| formula | symmetry | case | theory | remark | result | lab value |
|---|---|---|---|---|---|---|
| BaAgAuF6 | C2, No. 5 | - | HSE03 | doubtful: this method may have relaxed the cell to another structure than the given one | lowest zone-centre optic mode frequency (negative when imaginary) 31.20 cm⁻¹ | - |
| Si5CGe4 | I-4m2, No. 119 | strained +1.2% in shear between [110] and [001] | r2SCAN | - | lowest zone-centre optic mode frequency (negative when imaginary) 84.81 cm⁻¹ | - |
| YPd | Cmcm, No. 63 | uniaxially strained by -2.4% along [010] | MEAM (force field) | - | lowest zone-centre optic mode frequency (negative when imaginary) 19.02 cm⁻¹ | - |
| CaF2-type platinum dialuminide | - | - | MEAM (force field) | - | lowest zone-centre optic mode frequency (negative when imaginary) 346.8 cm⁻¹ | - |
| ScYPtGa | Amm2, No. 38 | - | HSE06 | - | lowest zone-centre optic mode frequency (negative when imaginary) 92.71 cm⁻¹ | - |
| Ba2Ir2CoRhB4 | C222, No. 21 | - | HSE06 | - | lowest zone-centre optic mode frequency (negative when imaginary) 75.44 cm⁻¹ | - |
| Al2BiSbTe4 | P2/m, No. 10 | in the unit cell of Al2BiAsTe4 | r2SCAN | - | lowest zone-centre optic mode frequency (negative when imaginary) 23.77 cm⁻¹ | - |
| V3W2Al | P4/mmm | - | PET-OMat-S (machine-learned potential) | - | lowest zone-centre optic mode frequency (negative when imaginary) 97.59 cm⁻¹ | - |
| CsCl-type KH | Pm-3m | -2.4% biaxial strain in the (001) plane | r²SCAN+D4 | - | lowest zone-centre optic mode frequency (negative when imaginary) 490.6 cm⁻¹; average electronic part of the relative permittivity 2.953; long-wavelength refractive index n_∞ averaged over polarisation directions 1.718; refractive index difference n_e − n_o 0.007 | unstrained KH (Fm-3m): refractive index = 1.453 (at 589 nm, 298 K) |
| YRuCu | Imma | -1% biaxial strain in the (001) plane | r2SCAN | - | lowest zone-centre optic mode frequency (negative when imaginary) 119.2 cm⁻¹ | - |
| Zr6WPt | I4/mmm | - | PBEsol | - | lowest zone-centre optic mode frequency (negative when imaginary) 98.47 cm⁻¹ | - |
| LaNi2SbC | Cmcm, No. 63 | - | PBEsol | - | lowest zone-centre optic mode frequency (negative when imaginary) 67.24 cm⁻¹ | - |